compound	space group	system	theory	result
ordered Mg0.5Zn0.5S0.5Se0.5	#6	+1.6% biaxial strain in the (001) plane, other dimensions held	r2SCAN	strain-induced change in total energy 4.919 meV/atom; half-trace of the in-plane stress tensor (compression negative) 2.153 GPa
V2TaIr9	#123	-	LDA	calculated E_gap 0.0 eV